* CaRbSbCl6 (space group P312): HSE06 calculated band gap Eg 4.4 eV